Computed values

freestanding (100)-oriented tetragonal HfO2 (P42/nmc) thin film with a thickness of 3 cation layers, indices defined for lattice constants 3.6, 3.6, 5.2 Å, nothing adsorbed
functional: r2SCAN+rVV10
remark: this method missed its lab check; the film left that phase as it relaxed, and what it became depends on the search
percent change in the distance between cation planes 1 and 2 with respect to the bulk (counting from the side with the higher vacuum level): -11.1 %
percent change in the distance between cation planes 2 and 3 with respect to the bulk (counting from the side with the higher vacuum level): -3.6 %